cubic silicon (Si) (Pm-3m, No. 221) by PBE (remark: doubtful) → density of states within about 0.4 eV of the Fermi energy 0.437 states/eV per atom
orthorhombic indium (In) (Cmme, No. 67), P = 1 GPa by PBE → unit cell dimension a 6.592 Å, b 9.890 Å, unit-cell edge length c 3.281 Å, density ρ 7.131 g cm⁻³, average nearest-neighbor distance 3.281 Å [measured: In (distorted cubic close-packed, I4/mmm) at ambient pressure: density = 7.29 g/cm³ (298 K)]
Gd6Pt13Ge4 (Im-3m) by PBE+U → volume 19.3 A^3/atom
W3Al (Immm), +3.6% uniaxial strain along [001] by PBEsol → density of states within about 0.2 eV of the Fermi energy 0.681 states/eV per atom, mean Fermi velocity ⟨vF⟩ 3.892 10⁵ m/s
trigonal InScO₃ (P3m1, No. 156) by PBE+D3(BJ) → density ρ 5.299 g cm⁻³, average nearest-neighbor distance 2.065 Å, unit cell dimension a 3.403 Å, unit-cell edge length c 6.493 Å, mean distance d_avg of the 4 nearest atoms from the In site 2.055 Å
monoclinic MnNiP₂S₆ (C2, No. 5) by TASK → mh* (harmonic average over directions) 0.951 m0, maximum site-projected spin moment 4.387 μ_B
Sr2SnTiO6 (I4/m) by HSE06 → calculated direct gap Eg,dir 4.474 eV
rhombohedral SrAg₄PSb (R3m, No. 160) by revPBE → density of states within about 0.2 eV of the Fermi energy 0.153 states/eV per atom
orthorhombic Cr₂SeTe (Pmn2₁, No. 31), uniaxially strained by +0.8% along [100] by PBEsol → density of states within about 0.2 eV of the Fermi energy 0.691 states/eV per atom, maximum site-projected spin moment 3.260 μ_B, strain-induced change in total energy 0.211 meV atom⁻¹, stress along the uniaxial loading direction (positive for tension) 0.364 GPa
Zn2NCl (P3m1), +2% biaxial strain in the (0001) plane, other dimensions held by PBE+D3(BJ) → average nearest-neighbor distance 2.070 Å, minimum first-shell distance around N 1.888 Å, longest center-to-vertex distance in the N coordination polyhedron 2.043 Å
MoSSe, 2D form by PET-OMAD-S (machine-learned potential) → ΔEf -0.84 eV/atom
rutile-type calcium bromide, P = 3 GPa by GLLB-SC → CBM effective mass 0.69 m0